Calculated properties

Formula	Space group	Theory	Density [g/cm³]	Mean distance to the nearest neighbour [Å]	Lattice constant a [Å]	Lattice constant b [Å]	Lattice constant c [Å]	Β of the conventional cell [°]
Sr2HfZrO6	C2/m	DFT-PBEsol	6.601	2.158	9.973	5.782	5.800	125.5